Calculated properties

crystal  symmetry  system  method  remark  result
single B adatom on clean TiC(100)  -  -  r2SCAN+rVV10  this method missed its lab check on barriers  hopping barrier along the easiest diffusion direction 1.471 eV
amorphous In-Ga mixed oxide with a molar In-to-Ga ratio of 2:1  -  O atom (bonded to 4 In at 2.08 to 2.34 Å), defect-free, melt-quenched sample 5  LAK on r2SCAN geometries  such values missed their lab check; a learned potential made the glass; the sign means little, as η is near 1  NQCC C_Q for ¹⁷O -1.55 MHz
baddeleyite (zirconium oxide)  -  N<sub>O</sub>-Si<sub>Zr</sub> pair, charge +2, spin 1/2, on the O site with 3 Zr at a mean 2.09 Å, about C1 symmetry, nucleus: Zr with 7 O at 2.04 to 2.33 Å, 4.4 Å from the atom with the most spin  r2SCAN on HSE06 geometries  the isotropic part is numerically unsure by about 3 MHz; the isotropic part lacks core polarization; in a test radical the isotropic part was over 25% off the all-electron value  ⁹¹Zr Fermi contact term A<sub>iso</sub> -4.12 MHz
(110)-oriented cubic gold surface  Fm-3m, #225  Au site 2.42 Å under the highest surface atom, stepped slab, 16.0 Å thick, 2.92 × 8.25 Å² cell  DFT (r2SCAN)  -  q<sub>Bader</sub> -0.02 e; nearest-neighbor Au-Au distance 2.81 Å
reaction SiCH3* → CH3* + Si* on Mo/Si-terminated tetragonal MoSi2(110)  -  -  harmonic transition-state theory on r2SCAN+rVV10//rev-vdW-DF2  the same calculation in rev-vdW-DF2 missed its lab check on barriers  log10 k<sub>f</sub>(200 °C) in s⁻¹ -0.6; log10 k<sub>f</sub>(300 °C) in s⁻¹ 1.7; log10 k<sub>f</sub>(400 °C) in s⁻¹ 3.2; log10 of the reverse rate constant in s⁻¹ at 300 °C, per site at unit coverages 7.4
RuH<sub>2</sub>(PF<sub>3</sub>)<sub>4</sub> on H/Ru(0001) at an H precoverage of 10.1 atoms/nm²  -  in-plane cell area 1.59 nm²  rev-vdW-DF2  an adsorbed state may be short-lived; it may split as it lands; the search may have missed a lower arrangement of the layer  net Bader charge of the adsorbate -0.09 e; Δφ on adsorption -0.02 eV; maximum harmonic vibrational wavenumber of the adsorbate 1918 1/cm
cubic silicon  Fd-3m, #227  interstitial Ru at the perfect 60° dislocation, Burgers vector 1/2⟨110⟩, line along ⟨110⟩, glide plane (111), core structure: glide set, with a 5/7 ring and its core atoms paired along the line, one defect per 15.4 Å of line  DFT (r2SCAN)  this method missed its lab check  defect–dislocation interaction energy, attraction counted as positive, Fermi energy 0.21 eV above the valence band edge 0.94 eV; defect–dislocation interaction energy, attraction counted as positive, Fermi energy 0.34 eV above the valence band edge 0.94 eV
non-crystalline In–Ga–Zn oxide with [In]:[Ga]:[Zn] = 2:1:3  -  Ga atom (bonded to 4 O; 3.34 Å from the defect) at an O vacancy holding one H (charge -1; as H on metal; the missing O was bonded to 1 In and 3 Zn; nearest metals In at 1.6 Å, Zn at 2.0 Å, Zn at 2.0 Å, Zn at 2.2 Å and Zn at 3.1 Å)  DFT (r2SCAN)  such values missed their lab check; a learned potential made the glass; it may ionize in a larger cell; metals trap two of the electrons, and in HSE06 such forms are almost never as stable as charge +1  ⁷¹Ga QCC (C_Q) 12.1 MHz; quadrupole asymmetry parameter η 0.28
a 3-atom Bi cluster on bare WC(0001), ending in W  -  lowest flat-lying form  r2SCAN+rVV10  -  smallest Bi-Bi separation within the cluster 3.55 Å; shortest bond length to surface W 2.82 Å; Σq_Bader over the cluster atoms -0.57 e; net Hirshfeld spin moment of the cluster 0.0 μ_B; binding energy of the cluster to the surface, relative to the free cluster in the same frozen geometry (positive if bound) 10.88 eV
hydroxylated (101) face of α-cristobalite SiO<sub>2</sub> with 4.9 OH nm⁻² present as single silanols  -  band of the bend of OH bonded to Hf and Ti (one mode per cell) at the reacting site after the step Hf-O-H* + TiCl4 → Hf-O-TiCl3* + HCl (earlier: HfCl4 binds at O-H and loses Cl as HCl, then H2O replaces the grafted group's Cl with OH, releasing HCl (three times)), in-plane cell area of 1.6 nm²  DFT (PBEsol)  not checked against measurements; the product may have lower forms; rough, from few k-points  absolute IR intensity A per cell (E ∥ surface, both directions summed) 710 km/mol
NbSi2  P6222  free-standing 1.13 nm thick (10-11) film, 29 atomic layers, both faces Si-terminated and cut 0.67 Å above the next Si layer, 300 K, current along [11-2-3]  PBEsol + non-self-consistent spin-orbit coupling on rescaled r2SCAN geometries  not checked against measurements; partly reconstructed from the ideal cut  ballistic Landauer conductance per width 3.63 G₀/nm; Sharvin conductance per unit cross section G<sub>Sh</sub>/A 0.249 ×10¹⁵ S/m²; ballistic conductance per area normalized to the bulk value 0.660; conductivity relative to bulk at the same constant relaxation time 0.317
wurtzite gallium(III) nitride  -  Cd<sub>Ga</sub>-Cd<sub>Ga</sub> pair, spin magnetic moments of 2 and 1 μB in charge states 0 and -1, respectively  hybrid DFT (HSE06)  such energies were too low in their lab check  photon energy of vertical emission on electron capture at charge 0, if radiative 2.51 eV; vertical valence-band-to-defect transition energy, initial charge 0 0.70 eV